compound	symmetry	system	method	remark	result
Ba4Mo2O3S5	C2/m	-	r2SCAN	-	cell volume per atom 21.1 A^3/atom
Fe3Hf4Mn	P4/mmm	-	BEEF-vdW	-	electronic DOS in a window of about ±0.2 eV centered on the Fermi energy 0.543 states/eV per atom; degree of spin polarisation around EF -18.68 %; maximum atom-resolved spin moment 0.243 μ_B
MgP2	Cmce	Sb substituting for P (3-fold site), 1 in 48	HSE06	-	calculated max. energy gap near EF 1.254 eV; calculated energy separation between the highest filled and lowest empty states 1.254 eV
Cs2CdGeTe4	I-42m	(100) surface, 18.0 Å film	HSE06	-	surface energy per unit area 0.15 J/m²
PbB2ZrO6	R-3	-	LDA	-	calculated max. energy gap near EF 3.858 eV; calculated energy separation between the highest filled and lowest empty states 3.858 eV
In4AlP3As2	I-4m2	-	SG4	-	directionally averaged hole effective mass (harmonic mean) 0.121 mₑ
GaRu2Y5	Fmmm	-	r2SCAN	-	a-axis lattice constant 10.76 Å; b lattice parameter 10.76 Å; lattice parameter c 13.51 Å
Hf4ZrSe10	C2/m	sheet, 1 layer	MS2	-	IP 5.82 eV
Nb5MoSi2	P-4m2	-	r2SCAN	-	cell volume per atom 16.2 A^3/atom
Mg3Se2Te	Cc	(010) facet, 13.0 Å thick film	PET-OMat-S (machine-learned potential)	-	surface energy per unit area 0.36 J/m²
CrB-type SiY	-	Pt_Y center, 12.5% Pt substitution	HSE06	-	electronic DOS in a window of about ±0.4 eV centered on the Fermi energy 0.389 states/eV per atom
Cu2ZnSnS4	I-42m	Pd substituting for Zn, 1 in 4	HSE06	doubtful: a missing or small moment may come from starting with too little spin, or none	calculated max. energy gap near EF 0.614 eV; calculated energy separation between the highest filled and lowest empty states 0.000 eV; total spin moment ms of the cell 0.000 μ_B; maximum atom-resolved spin moment 0.000 μ_B